DFT results

## rhombohedral titanium sulfide (TiS2) (R3m), at the lattice parameters of TiSe2
LDA (VWN) results
average DOS within approximately ±0.2 eV of the Fermi level: 0.984 states/eV per atom
average band velocity magnitude at EF: 1.109 10⁵ m/s

## tetragonal lanthanum platinum germanide (LaPt2Ge2) (I4/mmm)
r2SCAN+SOC results
average DOS within approximately ±0.2 eV of the Fermi level: 0.568 states/eV per atom

## orthorhombic Ag2HgGeS2Te2 (Fmm2), at the lattice parameters of Ag2HgSnS2Te2
DFT-LDA results
average DOS within approximately ±0.2 eV of the Fermi level: 0.118 states/eV per atom

## Al3N2Sb (P3m1)
rev-vdW-DF2 results
average DOS within approximately ±0.2 eV of the Fermi level: 0.196 states/eV per atom